Calculated properties

ordered Mg₀.₇₅Hg₀.₂₅Te [Cmmm, orthorhombic] by r²SCAN => volume 27.2 Å³ per atom
ordered Mg₀.₅Cd₀.₅SnO₃ [Pm, monoclinic] by PBEsol => mean electron mass 0.26 electron masses